Computed values

We ran r²SCAN on orthorhombic TlVF8 (#38) (-1% uniaxial strain along [001]) and found that its energy relative to the unstrained structure is 0.161 meV per atom and its uniaxial stress (tension positive) is -0.242 GPa.
When monoclinic Y4Co2Sn5 (#12) (+1% biaxial strain in the (010) plane) is calculated with SevenNet-0 (machine-learned potential), the energy relative to the unstrained structure is 1.137 meV per atom and the mean in-plane stress (negative in compression) is 0.758 GPa.
We ran PET-OMat-S (machine-learned potential) on Ga3Al3N4P2 (P3m1) (-3% uniaxial strain along [11-20]) and found that its energy relative to the unstrained structure is 7.214 meV per atom and its uniaxial stress (tension positive) is -5.408 GPa.
We ran PET-OMat-S (machine-learned potential) on trigonal ZrTiVN3 (#156) (+0.8% biaxial strain in the (0001) plane) and found that its energy relative to the unstrained structure is 1.185 meV per atom and its mean in-plane stress (negative in compression) is 2.481 GPa.
We ran r²SCAN on rhombohedral In5Ga3As5Sb3 (#160) (+2.4% biaxial strain in the (0001) plane) and found that its energy relative to the unstrained structure is 11.40 meV per atom and its mean in-plane stress (negative in compression) is 2.474 GPa.
When monoclinic LaY3Co2In2 (#8) (+2% biaxial strain in the (001) plane) is calculated with PET-OMat-S (machine-learned potential), the energy relative to the unstrained structure is 5.823 meV per atom and the mean in-plane stress (negative in compression) is 1.818 GPa.
We ran r²SCAN on trigonal In3Ga4BSb8 (#156) (+1.2% uniaxial strain along [11-20]) and found that its energy relative to the unstrained structure is 0.878 meV per atom and its uniaxial stress (tension positive) is 0.834 GPa.
We ran PBEsol on In6AlAs6P (R3m) (-1% biaxial strain in the (0001) plane) and found that its energy relative to the unstrained structure is 2.123 meV per atom and its mean in-plane stress (negative in compression) is -1.262 GPa.
When trigonal In2Sn7 (#162) (+1% biaxial strain in the (0001) plane) is calculated with PBEsol (remark: doubtful), the energy relative to the unstrained structure is 2.099 meV per atom.
We ran PET-OMAD-S (machine-learned potential) on trigonal Mg4SnSiO8 (#156) (-1% uniaxial strain along [1-100]) and found that its energy relative to the unstrained structure is 0.342 meV per atom and its uniaxial stress (tension positive) is -1.030 GPa.
We ran PET-OMat-S (machine-learned potential) on monoclinic MnV5B8 (#5) (-1.5% biaxial strain in the (100) plane, other dimensions held) and found that its energy relative to the unstrained structure is 8.783 meV per atom and its mean in-plane stress (negative in compression) is -11.49 GPa.
We ran MACE-MPA-0 (machine-learned potential) on triclinic V3Se4 (#2) (+2.25% uniaxial strain along [100]) and found that its energy relative to the unstrained structure is 3.146 meV per atom and its uniaxial stress (tension positive) is 2.353 GPa.
When CeCo3B2 (P6/mmm) (+3% biaxial strain in the (0001) plane) is calculated with PET-OMat-S (machine-learned potential), the energy relative to the unstrained structure is 13.42 meV per atom and the mean in-plane stress (negative in compression) is 6.037 GPa.
We ran MACE-MPA-0+D3(BJ) (machine-learned potential) on CaZnAsI (R-3m) (+5.4% shear strain between [1-100] and [0001]) and found that its energy relative to the unstrained structure is 1.670 meV per atom and its shear stress is 0.253 GPa.
When orthorhombic ZrPdSi (#62) (+3% biaxial strain in the (001) plane) is calculated with r²SCAN, the energy relative to the unstrained structure is 27.07 meV per atom and the mean in-plane stress (negative in compression) is 8.348 GPa.
When rhombohedral ZnGaAsS (#160) (+1.6% biaxial strain in the (0001) plane, other dimensions held) is calculated with PET-MAD-S 1.6 (machine-learned potential), the energy relative to the unstrained structure is 5.354 meV per atom and the mean in-plane stress (negative in compression) is 2.434 GPa.
When tetragonal Y2NbVO8 (#119) (+1% biaxial strain in the (110) plane, other dimensions held) is calculated with PBEsol, the energy relative to the unstrained structure is 2.407 meV per atom and the mean in-plane stress (negative in compression) is 3.036 GPa.
When In3PAs2 (Imm2) (-1.6% biaxial strain in the (001) plane) is calculated with r²SCAN, the energy relative to the unstrained structure is 3.868 meV per atom and the mean in-plane stress (negative in compression) is -1.413 GPa.
We ran r²SCAN on Bi8Te3 (R-3m) (-1.5% biaxial strain in the (0001) plane, other dimensions held) and found that its energy relative to the unstrained structure is 4.964 meV per atom and its mean in-plane stress (negative in compression) is -1.490 GPa.
When Nb12InAl3 (Pmmm) (-0.75% uniaxial strain along [010]) is calculated with SevenNet-l3i5 (machine-learned potential), the energy relative to the unstrained structure is 0.525 meV per atom and the uniaxial stress (tension positive) is -1.247 GPa.
We ran PET-OMat-S+D3(BJ) (machine-learned potential) on 87R-SiC (#160) (+2.4% biaxial strain in the (11-20) plane, other dimensions held) and found that its energy relative to the unstrained structure is 20.30 meV per atom and its mean in-plane stress (negative in compression) is 12.54 GPa.
When FeZn6 (Fm-3m) (+3% biaxial strain in the (111) plane) is calculated with PBEsol, the energy relative to the unstrained structure is 15.16 meV per atom and the mean in-plane stress (negative in compression) is 5.583 GPa.
We ran PBEsol on wadsleyite (Mg2SiO4) (+1.2% biaxial strain in the (001) plane) and found that its energy relative to the unstrained structure is 2.731 meV per atom and its mean in-plane stress (negative in compression) is 3.959 GPa.
When tetragonal EuCo4P3 (#123) (-2% biaxial strain in the (001) plane) is calculated with SevenNet-l3i5 (machine-learned potential), the energy relative to the unstrained structure is 7.295 meV per atom and the mean in-plane stress (negative in compression) is -4.220 GPa.